Simulation summary

An O atom (neighbours Ga at 1.85 Å (which has 4 O), Zn at 1.96 Å (4 O), In at 2.04 Å (5 O)) in InGaZnO4 in a low-density amorphous state at 4.75 g/cm³ (quenched sample no. 4, free of defects, convolved with a 1 eV broadening function, energies calibrated on the observed peak of ZnO) was studied in r²SCAN with a full core hole (remark: not checked against measurements; a learned potential made the glass), where its O K-edge XAS peak cross-section (1st of 2 peaks) equals 1.04 Mb and its maximum cross-section σ_max of O K-edge absorption peak 2 of 2 equals 0.61 Mb. An O atom (neighbours Ga at 1.97 Å (which has 5 O), Zn at 2.06 Å (5 O), In at 2.11 Å (5 O), In at 2.24 Å (6 O); 2.59 Å from the defect) at an O vacancy (charge 0; the missing O was bonded to 3 In and 1 Zn; nearest metals In at 1.5 Å, Zn at 1.8 Å, In at 2.3 Å, In at 2.9 Å and Zn at 3.3 Å) in a-In–Ga–Zn–O with cation ratio In:Ga:Zn = 5:1:6 (convolved with a 1 eV broadening function, energies calibrated on the observed peak of ZnO) was studied in r²SCAN with a full core hole (remark: not checked against measurements; a learned potential made the glass), where its O K-edge XAS peak cross-section (1st of 2 peaks) equals 1.08 Mb and its maximum cross-section σ_max of O K-edge absorption peak 2 of 2 equals 0.45 Mb. An O atom (neighbours Ga at 1.85 Å (which has 4 O), Ga at 1.99 Å (4 O), Zn at 1.99 Å (4 O), In at 2.37 Å (5 O); 2.45 Å from the defect) at an O vacancy (charge 0; the missing O was bonded to 2 In and 1 Ga; nearest metals In at 1.6 Å, Ga at 1.9 Å, In at 2.0 Å, Ga at 3.2 Å and Ga at 3.2 Å) in amorphous In-Ga-Zn oxide (In:Ga:Zn = 1:3:2) (1 eV broadening, energy scale calibrated to ZnO's measured peak) was studied in r²SCAN with a full core hole (remark: not checked against measurements; a learned potential made the glass), where its O K-edge XAS peak cross-section (1st of 2 peaks) equals 1.13 Mb and its maximum cross-section σ_max of O K-edge absorption peak 2 of 2 equals 0.42 Mb. An O atom (neighbours Ga at 1.85 Å (which has 4 O), Ga at 1.96 Å (5 O), Zn at 2.08 Å (5 O), In at 2.19 Å (5 O)) in a-In–Ga–Zn–O with cation ratio In:Ga:Zn = 1:2:1 (quenched sample no. 2, free of defects, convolved with a 1 eV broadening function, energies calibrated on the observed peak of ZnO) was studied in r²SCAN with a full core hole (remark: not checked against measurements; a learned potential made the glass), where its O K-edge XAS peak cross-section (1st of 3 peaks) equals 1.10 Mb, its maximum cross-section σ_max of O K-edge absorption peak 2 of 3 equals 0.83 Mb and its photoabsorption cross-section σ at the 3rd of 3 O K-edge peaks equals 0.72 Mb. An O atom (of a hydroxyl; neighbours In at 2.23 Å (which has 6 O), In at 2.28 Å (6 O), In at 2.38 Å (6 O), In at 2.58 Å (6 O); H at 0.970 Å; 0.97 Å from the defect) at interstitial H (charge +1; as a hydroxyl; nearest metals In at 2.5 Å, In at 2.5 Å, In at 2.6 Å, In at 2.7 Å and In at 2.8 Å) in In2O3 in the amorphous state (convolved with a 1 eV broadening function, energies calibrated on the observed peak of ZnO) was studied in r²SCAN with a full core hole (remark: not checked against measurements; a learned potential made the glass), where its O K-edge XAS peak cross-section (1st of 2 peaks) equals 1.05 Mb and its maximum cross-section σ_max of O K-edge absorption peak 2 of 2 equals 1.16 Mb. Within r²SCAN with a full core hole, an O atom (neighbours Ga at 1.82 Å (which has 5 O), In at 2.04 Å (6 O), In at 2.13 Å (6 O)) in a-InGaO (In:Ga = 1:1) (defect-free cell from quench 2, reconstructed into a lower-energy geometry, 1 eV spectral smearing, energy scale anchored to the experimental peak of ZnO) (remark: not checked against measurements; a learned potential made the glass) is found to have an O K-edge XAS peak cross-section (1st of 3 peaks) of 0.93 Mb, a maximum cross-section σ_max of O K-edge absorption peak 2 of 3 of 1.06 Mb and a photoabsorption cross-section σ at the 3rd of 3 O K-edge peaks of 0.40 Mb. An O atom (neighbours Zn at 1.96 Å (which has 4 O), Zn at 2.02 Å (4 O), Zn at 2.03 Å (4 O), In at 2.13 Å (5 O)) in amorphous In-Zn oxide (In:Zn = 1:3) (defect-free, quenched sample 1, 1 eV broadening, energy scale calibrated to ZnO's measured peak) was studied in r²SCAN with a full core hole (remark: not checked against measurements; a learned potential made the glass), where its O K-edge XAS peak cross-section (1st of 3 peaks) equals 0.88 Mb, its maximum cross-section σ_max of O K-edge absorption peak 2 of 3 equals 0.85 Mb and its photoabsorption cross-section σ at the 3rd of 3 O K-edge peaks equals 0.44 Mb. Within r²SCAN with a full core hole, an O atom (neighbours Ga at 1.87 Å (which has 4 O), Zn at 1.94 Å (4 O), In at 2.12 Å (5 O)) in a-In–Ga–Zn–O with cation ratio In:Ga:Zn = 1:3:6 (quenched sample no. 1, free of defects, convolved with a 1 eV broadening function, energies calibrated on the observed peak of ZnO) (remark: not checked against measurements; a learned potential made the glass) is found to have an O K-edge XAS peak cross-section (1st of 4 peaks) of 0.95 Mb, a maximum cross-section σ_max of O K-edge absorption peak 2 of 4 of 0.65 Mb, a photoabsorption cross-section σ at the 3rd of 4 O K-edge peaks of 0.52 Mb and an O K-edge XAS intensity at the top of peak 4 of 4 (as a cross section) of 0.52 Mb. Within LAK with a full core hole on r²SCAN geometries, the mean spectrum of 8 random O atoms in amorphous In-Ga-Zn oxide (In:Ga:Zn = 3:1:2) (defect-free, quenched sample 4, 1 eV broadening, energy scale calibrated to ZnO's measured peak) (remark: not checked against measurements; a learned potential made the glass) is found to have an O K-edge XAS peak cross-section (1st of 2 peaks) of 0.84 Mb and a maximum cross-section σ_max of O K-edge absorption peak 2 of 2 of 0.73 Mb. An O atom (of a hydroxyl; neighbours Zn at 1.97 Å (which has 4 O), Zn at 2.02 Å (4 O), In at 2.24 Å (6 O); H at 1.006 Å; 1.01 Å from the defect) at interstitial H (charge +1; as a hydroxyl; nearest metals Zn at 2.2 Å, Ga at 2.4 Å, Zn at 2.4 Å, In at 2.6 Å and In at 2.8 Å) in a-In–Ga–Zn–O with cation ratio In:Ga:Zn = 2:1:1 (convolved with a 1 eV broadening function, energies calibrated on the observed peak of ZnO) was studied in r²SCAN with a full core hole (remark: not checked against measurements; a learned potential made the glass), where its peak photoabsorption cross section in the single-peaked O K-edge spectrum equals 1.62 Mb. An O atom (neighbours Ga at 1.88 Å (which has 5 O), In at 2.09 Å (5 O), In at 2.23 Å (6 O)) in amorphous In-Ga-Zn oxide (In:Ga:Zn = 2:2:1) (defect-free, quenched sample 1, 1 eV broadening, energy scale calibrated to ZnO's measured peak) was studied in LAK with a full core hole on r²SCAN geometries (remark: not checked against measurements; a learned potential made the glass), where its O K-edge XAS peak cross-section (1st of 2 peaks) equals 0.91 Mb and its maximum cross-section σ_max of O K-edge absorption peak 2 of 2 equals 0.81 Mb. Within r²SCAN with a full core hole, the mean spectrum of 8 random O atoms in a-In–Ga–Zn–O with cation ratio In:Ga:Zn = 5:1:3 (quenched sample no. 2, free of defects, convolved with a 1 eV broadening function, energies calibrated on the observed peak of ZnO) (remark: not checked against measurements; a learned potential made the glass) is found to have an O K-edge XAS peak cross-section (1st of 2 peaks) of 0.85 Mb and a maximum cross-section σ_max of O K-edge absorption peak 2 of 2 of 0.86 Mb. An O atom (neighbours Zn at 1.94 Å (which has 4 O), Ga at 2.06 Å (5 O), Zn at 2.12 Å (5 O), In at 2.30 Å (5 O); 3.25 Å from the defect) at an O vacancy (charge 0; the missing O was bonded to 3 In and 1 Zn; nearest metals In at 1.8 Å, Zn at 1.8 Å, In at 2.5 Å, In at 3.1 Å and Zn at 3.6 Å) in a-In–Ga–Zn–O with cation ratio In:Ga:Zn = 4:2:3 (convolved with a 1 eV broadening function, energies calibrated on the observed peak of ZnO) was studied in r²SCAN with a full core hole (remark: not checked against measurements; a learned potential made the glass), where its O K-edge XAS peak cross-section (1st of 2 peaks) equals 1.20 Mb and its maximum cross-section σ_max of O K-edge absorption peak 2 of 2 equals 0.52 Mb. Within r²SCAN with a full core hole, the mean spectrum of 8 random O atoms in a-In–Ga–Zn–O with cation ratio In:Ga:Zn = 10:1:1 (quenched sample no. 1, free of defects, convolved with a 1 eV broadening function, energies calibrated on the observed peak of ZnO) (remark: not checked against measurements; a learned potential made the glass) is found to have an O K-edge XAS peak cross-section (1st of 2 peaks) of 0.98 Mb and a maximum cross-section σ_max of O K-edge absorption peak 2 of 2 of 0.75 Mb. Within r²SCAN with half a core hole, an O atom (neighbours Ga at 1.78 Å (which has 4 O), Ga at 1.85 Å (4 O), In at 2.16 Å (6 O); 2.92 Å from the defect) at an O vacancy (charge +2; the missing O was bonded to 1 In and 2 Ga; nearest metals Ga at 2.6 Å, In at 2.7 Å, Ga at 2.8 Å, Zn at 3.3 Å and Ga at 3.3 Å) in a-In–Ga–Zn–O with cation ratio In:Ga:Zn = 2:1:2 (convolved with a 1 eV broadening function, energies calibrated on the observed peak of ZnO) (remark: not checked against measurements; a learned potential made the glass) is found to have an O K-edge XAS peak cross-section (1st of 3 peaks) of 0.79 Mb, a maximum cross-section σ_max of O K-edge absorption peak 2 of 3 of 0.93 Mb and a photoabsorption cross-section σ at the 3rd of 3 O K-edge peaks of 1.19 Mb. An O atom (neighbours Ga at 1.86 Å (which has 4 O), Ga at 1.90 Å (4 O), In at 2.14 Å (6 O)) in a-InGaO (In:Ga = 3:1) (quenched sample no. 1, free of defects, convolved with a 1 eV broadening function, energies calibrated on the observed peak of ZnO) was studied in LAK with a full core hole on r²SCAN geometries (remark: not checked against measurements; a learned potential made the glass), where its O K-edge XAS peak cross-section (1st of 3 peaks) equals 1.24 Mb, its maximum cross-section σ_max of O K-edge absorption peak 2 of 3 equals 0.72 Mb and its photoabsorption cross-section σ at the 3rd of 3 O K-edge peaks equals 0.32 Mb. Within r²SCAN with a full core hole, an O atom (neighbours Zn at 1.92 Å (which has 4 O), Zn at 1.95 Å (4 O), In at 2.15 Å (6 O); 2.3 Å from the defect) at an O vacancy (charge +2; the missing O was bonded to 2 In, 1 Ga and 1 Zn; nearest metals In at 1.9 Å, Zn at 2.0 Å, Ga at 2.4 Å, In at 2.6 Å and Zn at 3.2 Å) in a-In–Ga–Zn–O with cation ratio In:Ga:Zn = 1:1:4 (convolved with a 1 eV broadening function, energies calibrated on the observed peak of ZnO) (remark: not checked against measurements; a learned potential made the glass) is found to have an O K-edge XAS peak cross-section (1st of 2 peaks) of 1.12 Mb and a maximum cross-section σ_max of O K-edge absorption peak 2 of 2 of 0.51 Mb. An O atom (neighbours Ga at 1.89 Å (which has 5 O), Ga at 1.90 Å (4 O), Ga at 1.93 Å (4 O); 3.84 Å from the defect) at an O vacancy (charge +2; the missing O was bonded to 3 Ga; nearest metals Ga at 1.7 Å, Ga at 2.0 Å, Ga at 2.0 Å, Ga at 3.0 Å and Ga at 3.5 Å) in amorphous Ga2O3 (1 eV broadening, energy scale calibrated to ZnO's measured peak) was studied in r²SCAN with half a core hole (remark: not checked against measurements; a learned potential made the glass; includes a lasting rearrangement of the glass), where its O K-edge XAS peak cross-section (1st of 3 peaks) equals 1.40 Mb, its maximum cross-section σ_max of O K-edge absorption peak 2 of 3 equals 0.98 Mb and its photoabsorption cross-section σ at the 3rd of 3 O K-edge peaks equals 1.03 Mb. Within r²SCAN with half a core hole, an O atom (neighbours Ga at 1.89 Å (which has 5 O), Zn at 1.97 Å (4 O), Zn at 2.08 Å (5 O), In at 2.18 Å (5 O)) in amorphous In-Ga-Zn oxide (In:Ga:Zn = 1:1:2) (defect-free, quenched sample 4, 1 eV broadening, energy scale calibrated to ZnO's measured peak) (remark: not checked against measurements; a learned potential made the glass) is found to have an O K-edge XAS peak cross-section (1st of 3 peaks) of 0.86 Mb, a maximum cross-section σ_max of O K-edge absorption peak 2 of 3 of 1.01 Mb and a photoabsorption cross-section σ at the 3rd of 3 O K-edge peaks of 0.99 Mb. An O atom (neighbours Zn at 1.94 Å (which has 4 O), In at 2.01 Å (5 O), In at 2.10 Å (6 O), Zn at 2.19 Å (4 O); 2.2 Å from the defect) at an O vacancy (charge +2; the missing O was bonded to 2 In, 1 Ga and 1 Zn; nearest metals Zn at 2.1 Å, In at 2.4 Å, Ga at 2.5 Å, In at 2.7 Å and Zn at 3.3 Å) in a-In–Ga–Zn–O with cation ratio In:Ga:Zn = 3:1:1 (convolved with a 1 eV broadening function, energies calibrated on the observed peak of ZnO) was studied in r²SCAN with a full core hole (remark: not checked against measurements; a learned potential made the glass; includes a lasting rearrangement of the glass), where its O K-edge XAS peak cross-section (1st of 4 peaks) equals 0.94 Mb, its maximum cross-section σ_max of O K-edge absorption peak 2 of 4 equals 0.77 Mb, its photoabsorption cross-section σ at the 3rd of 4 O K-edge peaks equals 0.67 Mb and its O K-edge XAS intensity at the top of peak 4 of 4 (as a cross section) equals 0.41 Mb.